ZnSi2S (space group R3m), temperature: 300 | Boltzmann equation in PET-MAD, on a structure that the potential relaxed and DFT didn't | mean phonon thermal conductivity κ_ph at room temperature from the Peierls-Boltzmann equation with a learned interatomic potential: 23.10 W m-1 K-1 | maximum directional lattice thermal conductivity κ_lat at room temperature (BTE with MLIP force constants): 24.95 W m-1 K-1 | MLIP-BTE phonon thermal conductivity at room temperature, minimised over all directions: 19.41 W m-1 K-1 | κ_L,max/κ_L,min at room temperature (MLIP, BTE): 1.29 | directionally averaged lattice thermal conductivity κ_L of the isotopically pure crystal at room temperature from the phonon BTE with an ML potential: 24.41 W m-1 K-1 | avg. phonon linewidth/frequency (300 K, BTE, ML potential): 0.79 %
Ga4CaNaP4 (space group P-3m1), spin-orbit: if heavy | linear response in r2SCAN | EPC constant λ (r2SCAN, SOC-corrected where applicable): 0.55
SrAs2 (space group P21/c), (001) surface | r2SCAN+rVV10 | γ_surf: 0.73 J m-2
Ta2PaB3O12 (space group P-1) | r²SCAN | atomic volume: 9.5 Å³ per atom
TaIr (space group P4/mmm) | GGA-PBEsol | net magnetization: 0.00 μB/atom
V4S7 (space group P-3) | r²SCAN (remark: the magnetic order is undecided) | maximum on-site magnetic moment: 1.81 Bohr magnetons | net magnetization: 0.36 T | E(lowest non-FM order) − E(FM): 3 meV per magnetic atom
Nb4Sr2BaO8Te (space group P21/m), temperature: 300 | Boltzmann equation in r2SCAN | directionally averaged lattice thermal conductivity κ_L at room temperature from the r2SCAN phonon BTE: 8.57 W m-1 K-1 | lattice thermal conductivity along the least conductive direction at room temperature (r2SCAN): 1.55 W m-1 K-1 | κ_L,max/κ_L,min (r2SCAN, 300 K): 7.9 | mean phonon Γ/ω (r2SCAN, 300 K): 0.9 % | off-diagonal fraction κ_OD/κ_L at room temperature (BTE, r2SCAN): 3.14 %
Zn2CdGe3As2P4 (space group I-42d) | r²SCAN | formation energy per atom: -0.22 eV per atom
wurtzite BeS (space group P63mc), gap: G0W0 | r2SCAN+rVV10 with the gap of G0W0@r2SCAN, with independent particles | maximum principal long-wavelength index of refraction: 2.17 | single-oscillator energy E_0: 9.5 eV
MnCa2O4 (space group I41/acd) | r2SCAN+U, with HSE06's ε∞ | maximum phonon frequency ω_max at Γ (with NAC): 838 1/cm | Δn(0): 1.33
HfTl2Si3O9 (space group P63/m) | r²SCAN | clamped-ion permittivity ε_∞ computed with the r2SCAN functional: 3.48
BeTe (space group P63/mmc) | HSE06+D3 | density ρ: 6.31 g/cc | energy above the convex hull of competing phases: 484 meV/atom; vs lab value: BeTe (zincblende, F-43m): density 5.09 g/cm³ (calculated (X-ray) density)
Mg2La3P2S2 (space group R-3m) | r2SCAN+rVV10 | density ρ: 4.64 g/cc | energy above the convex hull of competing phases: 36 meV/atom | cohesive energy: 5.02 eV per atom | N(E_F): 0.43 per eV per atom
K2Cd17 (space group R-3m), wavelength: 633, thickness: 10 | GGA-PBEsol | smallest eigenvalue of the plasma frequency tensor: 4.37 eV | second-highest principal plasma energy divided by the highest: 0.92 | reflectance R at λ = 633 nm: 81 % | plasmonic figure of merit −ε′/ε″ at 633 nm: 1.57 | L*: 92 | a* (CIE 1976 L*a*b*): 0.00
MoPt2-type Pt2W, spin-orbit: if heavy | the Boltzmann equation for a metal (on r2SCAN's electron-phonon coupling, with PBEsol's spin-orbit correction) | r2SCAN electron-phonon resistivity at room temperature, SOC-corrected where applicable: 19.06 uOhm cm | phonon-limited resistivity at room temperature along the most conductive direction (r2SCAN, with any spin-orbit correction): 10.55 uOhm cm | resistivity along the most resistive direction divided by that along the least resistive (r²SCAN, any spin-orbit correction included): 4.90 | electron λ_mfp (300 K, r2SCAN, any SOC correction applied): 5.7 nm | electron Drude lifetime τ_D at room temperature from r2SCAN, with spin–orbit correction if any: 7.9 fs | ρ(300 K) for 8 nm × 8 nm wire: 14.5 uOhm cm
Pt3Rb4S5 (space group R-3) | r²SCAN | formation energy per atom: -0.96 eV per atom
CoTl2LiF6 (space group Fm-3m), (110) slab | r²SCAN | γ_surf: 0.27 J m-2
Lu3SiSe2 (space group Immm), (010) surface | r²SCAN | workfunction: 2.70 eV
NiPdO3 (space group C2/m) | r2SCAN+DMFT at 600 K with no U on the anions, paramagnetic, at long wavelengths | long-wavelength refractive index from DMFT: 3.00
NdRhTe (space group F-43m) | r2SCAN+rVV10 | density ρ: 8.61 g/cc | energy above the convex hull of competing phases: -24 meV/atom
Mn2B2H (space group I41/amd) | r²SCAN | incompressibility: 203 GPa
Li3BO (space group R-3m) | r²SCAN | incompressibility: 48 GPa
triclinic perovskite NiBiO3, temperature: 300 | r2SCAN+U (remark: without scattering by spins) | lattice thermal conductivity along the most conductive direction at room temperature (BTE, r2SCAN+U): 3.87 W m-1 K-1 | average lattice thermal conductivity of the isotopically pure crystal at room temperature (BTE, r2SCAN+U): 3.21 W m-1 K-1 | κ_ph,a (300 K, r2SCAN+U BTE): 3.53 W m-1 K-1 | b-axis lattice thermal conductivity κ_l at room temperature from Boltzmann transport theory at the r²SCAN+U level: 2.96 W m-1 K-1 | c-axis lattice thermal conductivity at room temperature from the Boltzmann transport equation with r2SCAN+U: 3.10 W m-1 K-1
Pd2I3Br (space group P-1) | an optimally tuned hybrid (PBE-based) | optimally tuned α_SR: 35.4 % | quadratic spread of the Wannier function used to tune the functional: 2.41 Å²